{"compound": "YTlSSe", "space_group": "P63mc, no. 186", "system": "P dopant on a S site (P_S), 1/8 substitution", "method": "PBEsol", "remark": "doubtful", "M_tot per cell [μB]": 0.226, "largest atomic spin magnetic moment [μB]": 0.056}
{"compound": "ordered CsCl0.75Br0.25", "space_group": "Cmmm, no. 65", "system": "Se dopant on a Cl site (Se_Cl) (site 2 of 2), 1/12 substitution", "method": "PBEsol", "M_tot per cell [μB]": 1, "largest atomic spin magnetic moment [μB]": 0.842}